B3LYP-D4/C-PCM run on first intermediate of Ga–Sb bond scission in GaCl2(H2O)-SbH2 (GaSb cluster model) by H3PO4 in water, 3 further explicit waters, etchant at 1 mol/L, a path on which the metal first binds the new group; at this point: with the bond whole and a new group other than water on the metal finished: r(Ga–Sb_leaving) = 2.623 Å